First-principles data

r²SCAN + spin-orbit coupling gives Rb2PbCl6 [Fm-3m, no. 225] a undoped carriers of each sign (900 K) of 2e+16 per cm³.